Simulation summary

crystal, case, theory, remark, Al 2p3/2 binding energy shift relative to the substrate peak [eV], initial-state Al 2p3/2 chemical shift referenced to the substrate signal [eV], core-hole screening contribution to the Al 2p3/2 BE shift relative to the substrate signal [eV]
bare AlN(101̄0) surface, "surface Al atom (bonded to 3 N, and to O of the adsorbate; 0.1 Å above the adsorbate-free surface's top heavy atom) beside intact adsorbed hexafluoroacetylacetone (enol), coverage 1.08 per nm²", r2SCAN ΔSCF on r2SCAN+rVV10 geometries, "its lab check passed, but had no case like this; at best metastable, as a reacted form is lower", 1.07, 0.82, 0.25